Calculated properties

Ir3Ge (Fm-3m, cubic) by RPA@PBEsol (remark: doubtful: it includes the strain energy of another functional's geometry) -> formation energy 0.4 eV/atom
AlIn3S4 (C2/m), Cm order with 50% unlike pairs by PBEsol -> volume 23 Å³/atom
TiAsS4 (P2/m, monoclinic) by PBEsol+DMFT -> theoretical band gap 0.0 eV
Fe4Pd3 (I4/mmm) by EAM (force field) -> lowest optical phonon at the zone centre (negative if imaginary) 77.52 cm⁻¹